Computed values

A Cl atom (bonded to 3 Pt of the surface) of adsorbed atomic Cl on clean Pt(111) surface (at a coverage of 0.94/nm²) was studied in RPBE ΔSCF on r2SCAN+rVV10 geometries (remark: not checked against measurements), where its Cl 2p3/2 binding energy shift relative to Cl bonded to H in gas-phase HCl (work function of the adsorbate-free surface added) equals -3.28 eV.

A Cl atom (in Cl3Si; bonded to Si; one of 2 alike) of reacted SiCl4 (split into Cl3Si (on Hf and O) and Cl (on Hf)) on clean m-HfO₂(001) (at a coverage of 0.95/nm²) was studied in PBEsol ΔSCF on r2SCAN+rVV10 geometries (remark: not checked against measurements; the surface is metastable, as it has a lower form; includes a rearrangement of the slab; other products may be lower), where its Cl 2p3/2 BE shift (reference: Cl attached to Si in SiCl₄ vapor) equals -0.69 eV.